When K2FeCoSe4 (C2) (+2.4% biaxial strain in the (001) plane) is calculated with MACE-MPA-0 (machine-learned potential), the volume is 28 Å^3/atom.